We ran LDA on Ba$_{2}$Pt$_{3}$O$_{8}$ in R$\bar{3}$m and found that its elastic tensor component C$_{44}$ is 20.52 GPa, its highest Gamma-point phonon wavenumber of the calculated cell is 622.8 cm-1, its Poisson's ratio (Voigt–Reuss–Hill average) is 0.388, its longitudinal wave velocity of the polycrystalline aggregate is 4.509 km/s, its isotropic aggregate V$_{S}$ is 1.931 km/s and its elastic Debye temperature θ$_{D}$ is 262.3 K.
We ran r2SCAN on the (010) surface of In4GaAlN6 in Cm (10.2 Å film) and found that its average nearest-neighbor distance ⟨d$_{NN}$⟩ is 1.981 Å, its film thickness (nucleus to nucleus) is 8.471 Å and its shortest nearest-neighbor distance is 1.868 Å.